Computed values

The reaction AlMe2(OiPr) → AlMe(OiPr)* + Me* (AlMe2(OiPr) = isopropoxodimethylaluminium) at a full inhibitor layer of aniline (bound by aniline → C6H6N* + ½ H2; 1.9 per nm²) on clean ruthenium (0001) surface (at a gas pressure of 10 Pa, in a 1.57 nm² simulation cell) was studied in transition-state theory on optB88-vdW//r²SCAN+rVV10 (remark: not checked against measurements; with estimated vibrations), where its activation energy of the reaction from the adsorbed state, from the local Arrhenius slope at 250 °C equals 0.82 eV, its log k (base 10, k in s⁻¹) for the surface reaction from the adsorbed state at 250 °C equals 5.1, its base-10 logarithm of the reverse rate coefficient in s⁻¹ at 250 °C equals 10.6 and its log10 of the forward rate per site in s⁻¹ at 250 °C, ignoring the reverse reaction equals 4.3.